Calculated properties

| crystal | space group | case | theory | result |
|---|---|---|---|---|
| K3TlBr4 (potassium thallium bromide) | Pm-3m, cubic | - | r²SCAN | enthalpy of formation -1.83 eV/atom |
| ScIn3S6 (scandium indium sulfide) | R3, rhombohedral | - | GGA-PBEsol | lowest optical phonon frequency at Γ (imaginary shown as negative) 68.85 cm⁻¹; average high-frequency dielectric constant 9.197; static refractive index n(0) averaged over directions 3.033; birefringence (n_e − n_o) -0.031 |
| ReS3TeW | P3m1, trigonal | +3.38% shear strain between [0001] and [1-100] | rVV10 | computed band gap E_g 0.00 eV |
| K2CaIBr3 | Cm | +3% uniaxial strain along [010] | r²SCAN | static dielectric constant κ 7.3 |